DFT results

* O vacancy close to the SiO2/Al0.25Ga0.75N interface for the two polar orientations of Al0.25Ga0.75N, 1.4 Å into the amorphous SiO2 from interface 1, the metal face, (0001), of Al0.25Ga0.75N against SiO2, total charge +1, reaction: H in the O vacancy → the vacancy + H on a nearby anion: HSE06 + transition-state theory with a kT/h prefactor (remark: one path at one site in one model; not checked against measurements) base-10 logarithm of the zero-point-corrected forward rate in s⁻¹ at 125 °C -23.9, base-10 logarithm of the zero-point-corrected forward rate in s⁻¹ at 400 °C -8.7